BaCu3O12Rh4 (Im-3) was studied in r2SCAN+U, where its CIE L* equals 67, its redness (a*) equals -4, its b* equals -1 and its C* equals 4. BaGeIn2Zn (Imm2) was studied in DFT-r2SCAN, where its CIE L* equals 81, its redness (a*) equals -3, its b* equals 0.00 and its C* equals 3. GaMn2MoN (P4/mmm) was studied in DFT-r2SCAN, where its CIE L* equals 78, its redness (a*) equals 0.00, its b* equals 3 and its C* equals 3. Y3RuZn (Fmmm) was studied in DFT-r2SCAN, where its CIE L* equals 77, its redness (a*) equals 0.00, its b* equals 2 and its C* equals 2. Within DFT-r2SCAN, NbRh3V2 (P4/mmm) is found to have a CIE L* of 84, a redness (a*) of 0.00, a b* of 0.00 and a C* of 0.00. Within DFT-r2SCAN, C3SiV6 (P2_1/m) is found to have a CIE L* of 79, a redness (a*) of 0.00, a b* of 5 and a C* of 5. CuHf6Sb2 (P-62m) was studied in DFT-r2SCAN, where its CIE L* equals 76, its redness (a*) equals -1, its b* equals 2 and its C* equals 2. Within r2SCAN+rVV10, Se5SnY5 (C2/m) is found to have a CIE L* of 57, a redness (a*) of 5, a b* of -1 and a C* of 5. Within DFT-r2SCAN, Ca4PtGe3 (Pmm2) is found to have a CIE L* of 71, a redness (a*) of -3, a b* of 0.00 and a C* of 3. ScCo2Sn (Fm-3m) was studied in DFT-r2SCAN, where its CIE L* equals 74, its redness (a*) equals -1, its b* equals 1 and its C* equals 1. DyRu2Si2 (I4/mmm) was studied in DFT-r2SCAN, where its CIE L* equals 74, its redness (a*) equals -3, its b* equals 8 and its C* equals 8. Within DFT-r2SCAN, InPt2RhY3Zn2 (Amm2) is found to have a CIE L* of 73, a redness (a*) of 9, a b* of -4 and a C* of 10. AlCoHf (P-62m) was studied in DFT-r2SCAN, where its CIE L* equals 80, its redness (a*) equals -3, its b* equals 4 and its C* equals 5. CoScTi (P-62m) was studied in DFT-r2SCAN, where its CIE L* equals 77, its redness (a*) equals 1, its b* equals -6 and its C* equals 6. Within DFT-r2SCAN, Ag3Zn7 (C2/m) is found to have a CIE L* of 90, a redness (a*) of 1, a b* of 0.00 and a C* of 1. Within DFT-r2SCAN, Au3Ba3Zn2 (Cmcm) is found to have a CIE L* of 82, a redness (a*) of 0.00, a b* of 6 and a C* of 6. Within DFT-r2SCAN, In2NbZr3 (Cmmm) is found to have a CIE L* of 79, a redness (a*) of 0.00, a b* of 1 and a C* of 1. BiSb3Se2Y6 (C2/m) was studied in r2SCAN+rVV10, where its CIE L* equals 65, its redness (a*) equals -3, its b* equals -2 and its C* equals 4. Within r2SCAN+rVV10, Rb2Se3Te2 (C2/m) is found to have a CIE L* of 75, a redness (a*) of -12, a b* of 21 and a C* of 24. B2Rh5TiY2 (P4/mbm) was studied in DFT-r2SCAN, where its CIE L* equals 74, its redness (a*) equals 1, its b* equals -1 and its C* equals 1. MgPd3Sb4Sr2 (P-4m2) was studied in DFT-r2SCAN, where its CIE L* equals 60, its redness (a*) equals 6, its b* equals -7 and its C* equals 9. Sr3Cu4Sn4 (Immm) was studied in DFT-r2SCAN, where its CIE L* equals 75, its redness (a*) equals -1, its b* equals 9 and its C* equals 9. CaMg5Pt2 (Immm) was studied in DFT-r2SCAN, where its CIE L* equals 86, its redness (a*) equals 2, its b* equals 3 and its C* equals 4. SrMg4Pt2 (P42/mnm) was studied in DFT-r2SCAN, where its CIE L* equals 86, its redness (a*) equals -3, its b* equals 8 and its C* equals 9.